Computed values

PBE0 run on alpha-quartz SiO2, interstitial F atom complexed with a substitutional C impurity at the Si site (F_i–C_Si) (remark: C_Si–F_i(0) can rearrange into a lower defect; C_Si–F_i can rearrange into a lower defect) finished: (2−/0) defect level above the top of the valence band = 6.14 eV
HSE06 run on corundum-type In2S3, S vacancy (V_S) finished: (+/2+) defect level above the top of the valence band = 1.37 eV, (+/2+) defect level below the bottom of the conduction band = 0.02 eV, (0/+) defect level above the top of the valence band = 1.39 eV, (0/+) defect level below the bottom of the conduction band = 0.00 eV
HSE06 run on YSi3N5 in No. 19, antisite Si on the N sublattice (Si_N), 4a site at (0.18, 0.7, 0.7) (remark: further charges may be stable) finished: (2+/3+) defect level above the top of the valence band = 1.18 eV, (2+/3+) defect level below the bottom of the conduction band = 3.97 eV, (+/2+) defect level above the top of the valence band = 1.59 eV, (+/2+) defect level below the bottom of the conduction band = 3.55 eV, (−/+) defect level above the top of the valence band = 2.89 eV, (−/+) defect level below the bottom of the conduction band = 2.26 eV
HSE06 run on beta-Ga2O3 in C2/m, C on O's site next to Hf on Ga's site (remark: C_O–Hf_Ga(+5) may not be converged; the host may rearrange around C_O–Hf_Ga(+3); the host may rearrange around C_O–Hf_Ga(+5)) finished: (3+/5+) defect level above the top of the valence band = 1.87 eV, (3+/5+) defect level below the bottom of the conduction band = 2.31 eV
r²SCAN run on monoclinic HfO2 in P21/c, Ca on Hf's site next to La on Hf's site (remark: the host may rearrange around Ca_Hf–La_Hf(-1)) finished: (3−/−) defect level above the top of the valence band = 0.98 eV
HSE06 run on BaSbO2Cl in Cmcm, Sb on Ba's site (remark: further charges may be stable) finished: (−/+) defect level above the top of the valence band = 2.86 eV, (−/+) defect level below the bottom of the conduction band = 1.13 eV, (3−/−) defect level above the top of the valence band = 3.21 eV, (3−/−) defect level below the bottom of the conduction band = 0.77 eV
r2SCAN+rVV10 with HSE06 band edges run on Mg3HgSe4 in P-43m, Li on Mg's site finished: (−/0) defect level above the top of the valence band = 0.64 eV, (−/0) defect level below the bottom of the conduction band = 1.69 eV
HSE06 run on AuOF in No. 148, substitutional S impurity at the F site (S_F) finished: (0/+) defect level above the top of the valence band = 1.18 eV, (0/+) defect level below the bottom of the conduction band = 2.04 eV
HSE06 run on fergusonite LuNbO4 in C2/c, Lu vacancy finished: (3−/−) defect level above the top of the valence band = 1.42 eV, (3−/−) defect level below the bottom of the conduction band = 3.81 eV
HSE06 run on CsLiHgS2 in Cmme, interstitial H finished: (−/+) defect level above the top of the valence band = 2.37 eV, (−/+) defect level below the bottom of the conduction band = 1.12 eV
DD-RSH-CAM run on ordered In0.5Ga0.5N in No. 122, antisite N on the In sublattice (N_In) finished: (+/2+) defect level above the top of the valence band = 0.59 eV, (+/2+) defect level below the bottom of the conduction band = 1.01 eV
r²SCAN run on ZnTe, substitutional N impurity at the Te site complexed with a substitutional N impurity at the Te site (N_Te–N_Te) (remark: the host may rearrange around N_Te–N_Te(+2)) finished: (2−/2+) defect level above the top of the valence band = 0.36 eV
r²SCAN run on AlN, substitutional Zn impurity at the Al site complexed with a substitutional Be impurity at the Al site (Zn_Al–Be_Al) finished: (0/+) defect level above the top of the valence band = -0.14 eV, (−/0) defect level above the top of the valence band = 0.38 eV, (2−/−) defect level above the top of the valence band = 1.34 eV
r2SCAN+rVV10 with HSE06 band edges run on tellurantimony (Sb2Te3), substitutional F impurity at the Te site (F_Te), 3a site at (0, 0, 0) finished: (−/+) defect level above the top of the valence band = 0.19 eV, (−/+) defect level below the bottom of the conduction band = 0.25 eV
r2SCAN with HSE06 band edges run on half-Heusler YNiSb, Sb vacancy (V_Sb) finished: (0/+) defect level above the top of the valence band = 0.20 eV, (0/+) defect level below the bottom of the conduction band = 0.24 eV
r2SCAN+rVV10 with HSE06 band edges run on Tb2SiCl2 in No. 164, antisite Cl on the Si sublattice (Cl_Si) (remark: further charges may be stable; Its formation energy is below zero at every Fermi level, so either the crystal takes up this defect in bulk, or a competing phase that would limit it isn't listed; 4f levels left out) finished: (2+/3+) defect level above the top of the valence band = 0.11 eV, (2+/3+) defect level below the bottom of the conduction band = 0.08 eV, (+/2+) defect level above the top of the valence band = 0.15 eV, (+/2+) defect level below the bottom of the conduction band = 0.03 eV, (0/+) defect level above the top of the valence band = 0.18 eV, (0/+) defect level below the bottom of the conduction band = 0.01 eV
r2SCAN with HSE06 band edges run on Ga2SiS in No. 122, substitutional Mn impurity at the Ga site (Mn_Ga) finished: (−/0) defect level above the top of the valence band = 1.07 eV, (−/0) defect level below the bottom of the conduction band = 1.04 eV
PBE0 run on ZnO, substitutional S impurity at the O site complexed with a substitutional S impurity at the O site (S_O–S_O) finished: (0/2+) defect level above the top of the valence band = 0.93 eV
r2SCAN+rVV10 with HSE06 band edges run on Sn2TeSe6 in No. 12, interstitial H atom (H_i) finished: (0/+) defect level above the top of the valence band = 0.58 eV, (0/+) defect level below the bottom of the conduction band = 0.01 eV
HSE06 run on β-SnS in Cmcm, Er on Sn's site (remark: By its imaginary polar vibration the perfect crystal would distort at 0 K, and these numbers are for the undistorted form; 4f levels left out) finished: (0/+) defect level above the top of the valence band = 0.56 eV, (0/+) defect level below the bottom of the conduction band = 0.00 eV
HSE06 run on scheelite-type SrMoO4 in No. 88, substitutional C impurity at the O site (C_O) (remark: further charges may be stable) finished: (−/0) defect level above the top of the valence band = 3.93 eV, (−/0) defect level below the bottom of the conduction band = 1.31 eV, (2−/−) defect level above the top of the valence band = 4.28 eV, (2−/−) defect level below the bottom of the conduction band = 0.97 eV
HSE06 run on GaN, substitutional Ca impurity at the Ga site complexed with a substitutional Ca impurity at the Ga site (Ca_Ga–Ca_Ga) (remark: the host may rearrange around Ca_Ga–Ca_Ga(+1)) finished: (−/+) defect level above the top of the valence band = 0.52 eV, (−/+) defect level below the bottom of the conduction band = 2.68 eV
HSE06 run on Ba2Ti4O9F2 in No. 12, substitutional N impurity at the O site (N_O), Wyckoff position 4i (0.35, 0, 0.44) finished: (0/+) defect level above the top of the valence band = 0.54 eV, (0/+) defect level below the bottom of the conduction band = 3.57 eV, (−/0) defect level above the top of the valence band = 1.94 eV, (−/0) defect level below the bottom of the conduction band = 2.17 eV
HSE06 run on ordered Hf0.75Zr0.25O2 in No. 1, substitutional Al impurity at the Zr site (Al_Zr) finished: (−/+) defect level above the top of the valence band = 1.26 eV, (−/+) defect level below the bottom of the conduction band = 4.52 eV